DFT results

1. O3 on an initially clean (100) surface of Si0.5Ge0.5 with tilted (buckled) dimers in a p(2×2) arrangement, molecular adsorption, coverage 0.82 nm⁻²: r2SCAN+rVV10 (remark: one random arrangement of the alloy; at best metastable, as a reacted form is lower in r2SCAN+rVV10) shortest O(adsorbate)-Ge(surface) bond length 1.87 Å, shortest O(adsorbate)-Si(surface) bond length 1.69 Å, largest change in O–O bond distance upon adsorption 0.268 Å